Computed values

compound & symmetry & system & functional & surface energy [J/m²] \\
\hline
MgNbCo$_2$(110) slab & Fm$\bar{3}$m & 4.2 Å film & r2SCAN meta-GGA & 2.01 \\